Simulation summary

According to optB88-vdW//r2SCAN+rVV10, the reaction Hf(NMe2)4 → C8H23HfN4* + H* (by C-H scission; Hf(NMe2)4 = tetrakis(dimethylamido)hafnium) at a full inhibitor layer of (tert-butyl)(dimethylamino)dimethylsilane (bound by SiMe2(tBu)(NMe2) → SiC8H20N* + ½ H2; 2.0 per nm²), less one molecule per cell, on bare W(110) slab (cell footprint 1.48 nm²) (remark: not checked against measurements) has a reaction energy (from the separated reactants to the adsorbed products) of -2.09 eV.

According to r2SCAN+rVV10, WCl5 adsorbed on a full inhibitor layer of acetic acid (bound by AcOH → C2H3O2* + ½ H2; 5.6 per nm²), less one molecule per cell, on bare TiN(100) (1.78 nm² cell) has a shortest distance from the molecule's Cl to the surface's Ti of 2.56 Å, a height of the precursor's W above the undisturbed layer's top heavy atom of 0.1 Å and a net Bader charge of the adsorbed molecule of -0.83 e.

According to r2SCAN+rVV10, the reaction Ru(EtCp)2 → C14H17Ru* + H* (by C-H scission; Ru(EtCp)2 = bis(ethylcyclopentadienyl)ruthenium) at a full inhibitor layer of (dimethylamino)dimethyl(3,3,3-trifluoropropyl)silane (bound by SiMe2(C2H4CF3)(NMe2) → SiC7H15NF3* + ½ H2; 1.9 per nm²), less one molecule per cell, on bare Ru(0001) (1.57 nm² cell) (remark: an unconfirmed saddle) has a Bader charge of the reacting Ru atom at the transition state of 0.12 e, a Bader charge of the reacting C atom at the transition state of -0.29 e and a Bader charge of the reacting H atom at the transition state of -0.03 e.

According to optB88-vdW//r2SCAN+rVV10, the reaction Ru(tmm)(CO)3 → Ru(tmm)(CO)2* + CO* (Ru(tmm)(CO)3 = tricarbonyl(trimethylenemethane)ruthenium) at a full inhibitor layer of imidazole (bound by imidazole → C3H3N2* + ½ H2; 6.1 per nm²), less one molecule per cell, on bare Cu(111) slab (cell footprint 1.48 nm²) (remark: not checked against measurements; an unconfirmed saddle) has a transition-state energy (relative to the separated reactants) of 1.21 eV, an activation barrier (from the adsorbed state) of 1.93 eV and a shift of the transition-state energy by the inhibitor (inhibited less uninhibited surface, each at its best site) of 1.25 eV.

According to r2SCAN+rVV10, tetrakis(dimethylamido)hafnium adsorbed on a full inhibitor layer of bis(dimethylamino)dimethylsilane (bound by SiMe2(NMe2)2 + H* → SiC4H12N* + C2H7N; 2.8 per nm²) on wurtzite CoO(0001) with 5.7 bridging OH per nm² (a model of cobalt's native oxide) (1.40 nm² cell) (remark: not checked against measurements) has a molecular adsorption energy (negative if bound) of -0.66 eV.

According to transition-state theory on r2SCAN+rVV10, the reaction [C3H7O]* + Hf(NMe2)4 → NMe2* + [C3H7O]Hf(NMe2)3 (Hf(NMe2)4 = tetrakis(dimethylamido)hafnium) at a full inhibitor layer of isopropanol (bound by iPrOH + OH* → C3H7O* + H2O; 5.0 per nm²), less one molecule per cell, on a-HfO$_{2}$ (6.7 OH/nm²) (1.19 nm² supercell, gas pressure 10 Pa) (remark: not checked against measurements; an unconfirmed saddle; one patch of a glass that a learned potential made; with estimated vibrations) has a log10 of the net rate per site in s⁻¹, ignoring competing reactions (150 °C) of -35.0, a log10 of the net rate per site in s⁻¹, ignoring competing reactions (250 °C) of -29.8 and a log10 of the net rate per site in s⁻¹, ignoring competing reactions (350 °C) of -26.2.

According to ωB97M-V//r2SCAN+rVV10, bis(1-dimethylamino-2-propoxo)copper adsorbed on methylated amorphous SiO$_{2}$ with 2.8 Si-CH$_{3}$/nm² and 1.4 OH/nm² (model of SiOCH) (cell footprint 1.45 nm²) (remark: not checked against measurements; one patch of a glass that a learned potential made; the slab may have a lower form) has a molecular adsorption energy (negative if bound) of -1.43 eV.

At the transition-state theory on rev-vdW-DF2//r2SCAN+rVV10 level, the reaction Hf(NMe2)4 → C8H23HfN4* + H* (by C-H scission, on the surface's metal atoms; Hf(NMe2)4 = tetrakis(dimethylamido)hafnium) at a full inhibitor layer of butanethiol (bound by BuSH → C4H9S* + ½ H2; 5.0 per nm²), less one molecule per cell, on (2×1)-O/Mo(110) with 1/2 ML of O at 3-fold sites (1.82 nm² supercell, gas pressure 10 Pa) (remark: not checked against measurements; a product has no bond to the surface, and might desorb; an unconfirmed saddle; the inhibitors move aside, over an unknown barrier; the reference layer relaxed to a lower form; with estimated vibrations) shows a log10 of the reverse rate constant in s⁻¹ (250 °C) of 8.8.

According to transition-state theory on HSE06-D3(BJ)//r2SCAN+rVV10, H2 adsorbed on a full inhibitor layer of butyltrihydroxysilane (bound by Si(nBu)(OH)3 + OH* → SiC4H11O3* + H2O; 3.6 per nm²) on a-Al$_{2}$O$_{3}$ (7.2 OH/nm²) (cell footprint 1.11 nm²) (remark: r2SCAN+rVV10 missed its lab check on layers' densities and losses; one patch of a glass that a learned potential made; the slab has a lower form) has a log10 of the rate constant of molecular desorption in s⁻¹ (250 °C) of 12.8, a log10 of the rate constant of molecular desorption in s⁻¹ (350 °C) of 12.7 and a log10 of the rate constant of molecular desorption in s⁻¹ (450 °C) of 12.6.

At the rev-vdW-DF2//r2SCAN+rVV10 level, HfCl4 adsorbed on a full inhibitor layer of pinacolborane (bound by HBpin + H* → BC6H12O2* + H2; 1.7 per nm²) on amorphous Si$_{3}$N$_{4}$ with surface densities of 4.3 NH$_{2}$ and 4.3 NH per nm² (cell footprint 1.16 nm²) (remark: not checked against measurements; one patch of a glass that a learned potential made; the slab has a lower form) shows a molecular adsorption energy (negative if bound) of -1.31 eV.